DFT results

r2SCAN+U and HSE06 predicts that F6 Fe1 Ni1 Zn1 (space group P4<sub>2</sub>nm) (remark: signs depend on the cell's orientation) has a piezoelectric strain tensor component d<sub>15</sub> of 0.0 pC/N, a piezoelectric strain tensor component d<sub>31</sub> of 0.0 pC/N and a piezoelectric strain tensor component d<sub>33</sub> of 0.0 pC/N.